Calculated properties

ωB97M-V//ωB97X-D3(BJ) predicts that the loss of O⁻ from SbOBr on gas-phase electron attachment to leave neutral SbBr (remark: not checked against measurements) has a thermochemical onset at 0 K of 2.81 eV.
PBE0-D3(BJ)//ωB97X-D3(BJ) gives the dipolar dissociation (DD) channel e⁻ + SiF$_3$(OSiH$_3$) → F⁻ + [SiF$_2$(OSiH$_3$)]⁺ + e⁻ (gas phase) (remark: not checked against measurements) a thermochemical onset at 0 K of 11.53 eV.
r2SCAN-D4//ωB97X-D3(BJ) predicts that the YCl$_2$(OH$_2$) + Cl⁺ + 2e⁻ channel in the electron ionization of gas-phase YCl$_3$(OH$_2$) (remark: not checked against measurements) has a thermochemical onset at 0 K of 18.59 eV.
B2GP-PLYP-D3(BJ)//ωB97X-D3(BJ) predicts that gas-phase ion-pair production with cation rearrangement (e⁻ + CF$_3$CO → CF$_3$C⁺ + O⁻ + e⁻) (parent molecule: trifluoroacetyl radical) (remark: not checked against measurements) has a thermochemical onset at 0 K of 15.15 eV.
ωB97M-V//ωB97X-D3(BJ) predicts that dissociative electron capture by gaseous IrFCl$_3$ to give IrFCl$_2$⁻ and atomic chlorine (remark: not checked against measurements) has a thermochemical onset at 0 K of -1.14 eV.
r2SCAN-D4//ωB97X-D3(BJ) predicts that the gas-phase ion-pair formation e⁻ + RhCp(PF3) → RhCp⁺ + PF3⁻ + e⁻ (remark: not checked against measurements; a ground state's spin is unsure) has a thermochemical onset at 0 K of 8.82 eV.
ωB97M-V//ωB97X-D3(BJ) gives the gas-phase dissociative electron attachment e⁻ + AsO → As + O⁻ (remark: not checked against measurements) a thermochemical onset at 0 K of 3.39 eV.
r2SCAN-D4//ωB97X-D3(BJ) gives dissociative ionization of gaseous GeH$_3$(OH) to GeH$_3$⁺ + OH + 2e⁻ by electron impact (remark: not checked against measurements) a thermochemical onset at 0 K of 12.22 eV.